crystal; space group; system; theory; remark; result
LiHf2Cl6; P-31m; at 1.5 GPa; HISS; -; DOS near EF (about ±0.2 eV) 0.529 states/eV per atom
ordered YSi₁.₂₅Ge₀.₇₅; C2; -; SevenNet-l3i5 (machine-learned potential); -; heat of formation -0.53 eV atom⁻¹
Zr5S8; R-3m; -; r2SCAN meta-GGA; -; "lattice parameter along the a axis 7.279 Å; lattice parameter c 17.96 Å; calculated density 4.307 g/cm3; average nearest-neighbor distance ⟨dNN⟩ 2.568 Å"
NpSi; P2₁/m; +4.5% biaxial strain in the (100) plane; DFT (PBEsol); doubtful: this method may have relaxed the cell to another structure than the given one; longest Np bond length in the first coordination shell 3.066 Å
Mo₅Sn; Cmmm; -; AM05; -; DOS near EF (about ±0.2 eV) 0.936 states/eV per atom
ordered Sr₀.₂₅Ca₀.₇₅Au; P3m1; -; r2SCAN meta-GGA; -; "DOS near EF (about ±0.2 eV) 0.427 states/eV per atom; Voigt–Reuss–Hill shear modulus 5.76 GPa; polycrystalline Young's modulus (Hill) 16.29 GPa; second-order elastic constant C11 59.50 GPa; second-order elastic constant C12 49.28 GPa; second-order elastic constant C13 19.28 GPa"
MgCu2GeSe4; I-4; -; HSE06 hybrid DFT; -; "threshold energy for strong absorption (10 per micrometer) 2.263 eV; reflectance at 589 nm 26.16 %; refractive index n (λ = 589 nm) 3.072; k (589 nm) 0.241; refractive index n (λ = 193 nm) 2.533; k (193 nm) 1.410"
MgSiAsP; C2; C2 order; SCAN; -; average volume per atom 21.9 Å3/atom